rhombohedral Na₂TaNbO₆ [R3m] by MACE-MPA-0+D3(BJ) (machine-learned potential) -> atomic volume 13 Å³ per atom
monoclinic GeSnSi₂O₈ [P2/m] by optB86b-vdW -> atomic volume 9 Å³ per atom
monoclinic W₂MoS₆ [Cm], two-dimensional structure, 2 layers thick by rev-vdW-DF2 -> calculated smallest valence-to-conduction band gap at the same k-point 1.609 eV
trigonal Zn₄SSe₂Te(112̄0) [P3m1], 10.0 Å thick film by DFT-LDA -> ionization energy 5.6 eV
layered hexagonal aluminum nitride(0001), 12.6 Å thick film by DFT (PBE) -> average nearest-neighbour interatomic distance 1.913 angstrom, distance between the top and bottom atomic planes of the slab 10.55 angstrom, shortest interatomic distance 1.912 angstrom
trigonal NaBaBi [P31m], neutral native sodium interstitial, relative to the pure elements, supercell of 27 atoms by PET-OMat-S (machine-learned potential) -> formation energy 1.0 eV
trigonal InGaSb₂(112̄0) [P3m1], 4.5 Å thick film by DFT (PBE) -> ionization energy 5.0 eV
NiCu4 [R-3m] by MACE-MPA-0 (machine-learned potential) -> atomic volume 12 Å³ per atom